Calculated properties

[HfF4(H2O)2] dissolved in water (octahedral, singlet) was studied in B3LYP-D4/C-PCM with no outer waters, where its d_min(Hf–F) equals 1.970 angstrom, its length of the longest hafnium–fluorine bond equals 1.990 angstrom and its length of the Hf–O(aqua) bond equals 2.272 angstrom.
Within r²SCAN, an O atom (bonded to 2 In, 1 Ga and 1 Zn; 3.11 Å from the defect) at an O vacancy holding one H (charge +1; as H on metal; the missing O was bonded to 1 Ga and 3 Zn; nearest metals Zn at 1.8 Å, Zn at 1.9 Å, Zn at 2.6 Å, Ga at 3.0 Å and In at 3.4 Å) in InGaZnO4 in the amorphous state (remark: not checked against measurements; a learned potential made the glass; without the cell's charged background, about 0.2 eV higher per unit of positive charge; with the core hole its sign may differ) is found to have an O 1s binding energy shift in the initial-state approximation, relative to the O mean in the pristine film of -0.39 eV and a defect-induced initial-state shift in the O 1s binding energy of the same atom of -0.06 eV.
Within rev-vdW-DF2, substitutional Ta–Se vacancy complex, with Ta at the W site, in freestanding monolayer 2H-WSe2 (remark: a carrier spreads over the cell; such values missed their lab check) is found to have an E(0/-1) - E_VBM of 0.42 eV, an E_CBM - E(0/-1) of 1.18 eV and a (0/-1) charge transition level relative to the vacuum level of -4.89 eV.
Within r2SCAN+rVV10, a surface Ru atom (bonded to 9 Ru, and to 2 C and Ru of the adsorbate; 0.2 Å above the adsorbate-free surface's top heavy atom; one of 3 alike) beside intact adsorbed tricarbonyl(2,3-dimethylbutadiene)ruthenium on pristine Ru(0001) (coverage 0.99 per nm²) (remark: at best metastable, as a reacted form is lower) is found to have a Ru-Ru bond length (min) of 2.68 angstrom, a longest Ru–Ru bond of 2.80 angstrom, a shortest surface–adsorbate Ru–C distance of 2.29 angstrom, a d_max(Ru–C) to the adsorbate of 2.30 angstrom and a ruthenium–ruthenium bond length to the adsorbed species of 2.76 angstrom.
MoO2Cl2 adsorbed on bare RuAl(110) (coverage 1.00 per nm², intact) was studied in r2SCAN+rVV10 (remark: this method missed its lab check; partly dissociated, with a bond stretched by over 18%; at best metastable, as a reacted form is lower in r2SCAN+rVV10), where its E_ads (negative for stable adsorption) equals -3.25 eV.
the Rh-rich (1 1 1) antiphase boundary with displacement vector 1/2[1 -1 1] in CsCl-type RhAl was studied in RPBE (remark: not checked against measurements), where its APBE at the chemical potential of elemental Al equals 2.765 J m⁻².
One impact of a neutral 15 eV Ar atom on Si(100)-(2×1), with one F on each dimer atom (incident along the normal, aimed at a point 0.1 Å from the highest Si atom, on a line that passes 0.59 Å from F 1.5 Å above the top and 0.10 Å from Si at the top, slab at 0 K, depths below the host's highest atom, negative above it) was studied in r2SCAN molecular dynamics (remark: one trajectory, not a mean), where its projectile depth position (t = 1.3 fs) equals -4.71 angstrom, its projectile depth position (t = 8.9 fs) equals -4.06 angstrom, its projectile depth position (t = 16.7 fs) equals -3.41 angstrom, its projectile depth position (t = 23.7 fs) equals -2.91 angstrom, its projectile depth position (t = 25.8 fs) equals -2.79 angstrom and its projectile depth position (t = 40.1 fs) equals -2.25 angstrom.
Si3Ge (P-4m2) with Te on 12.5% of the Ge sites (1.5×10²¹ cm⁻³) (ordered alloy, periodic array of neutral dopants, at the undoped r2SCAN lattice, no spin-orbit coupling) was studied in TASK on r2SCAN geometries (remark: not checked against measurements), where its free-electron count per dopant equals 2.
Within transition-state theory on RPBE with r2SCAN+rVV10's prefactor, a single Cu adatom at a close-packed Cu(100) step with Sn occupying half of the edge sites in alternation (remark: the same calculation in r2SCAN+rVV10 missed its lab check on barriers; the adatom is metastable, as it's lower once it enters or rearranges the surface; the added element's arrangement is assumed) is found to have a hopping rate per path for step descent at 25 °C of 110 s⁻¹, a hopping rate per path for step descent at 100 °C of 15000 s⁻¹, a hopping rate per path for step descent at 250 °C of 4.2e+06 s⁻¹ and a hopping rate per path for step descent at 400 °C of 9.4e+07 s⁻¹.
Within r2SCAN+rVV10, Mg+Nb co-substituted GaN in the zinc blende structure (cation site fractions: Mg 33.3%, Nb 16.7%) (stress-free, one quasi-random Ga24Mg16Nb8N48 cell) (remark: not checked against measurements) is found to have an energy referenced to the wurtzite polymorph of 58.8 meV per formula unit.
Within optB88-vdW//rev-vdW-DF2, NH* → H* + N* on Ni(111) (remark: the same calculation in rev-vdW-DF2 missed its lab check) is found to have an activation barrier relative to the adsorbed reactant of 1.43 eV.
The reaction O-H* + Hf(NMe2)4 → O-Hf(NMe2)3* + HNMe2 (Hf(NMe2)4 = tetrakis(dimethylamido)hafnium) at a full inhibitor layer of 1,2,4-triazole (bound by triazole + OH* → C2H2N3* + H2O; 3.4 per nm²), less one molecule per cell, on amorphous SiO2 with 4.1 OH per nm² (1.45 nm² cell, gas at 10 Pa) was studied in transition-state theory on HSE06-D3(BJ)//r2SCAN+rVV10 (remark: not checked against measurements; from a constrained structure, not a true saddle; one patch of a glass that a learned potential made; the slab has a lower form; with estimated vibrations), where its log10 of the site-normalised net rate (s⁻¹) at 150 °C, parallel reactions not considered equals 4.1, its log10 of the site-normalised net rate (s⁻¹) at 250 °C, parallel reactions not considered equals 4.1 and its log10 of the site-normalised net rate (s⁻¹) at 350 °C, parallel reactions not considered equals 3.9.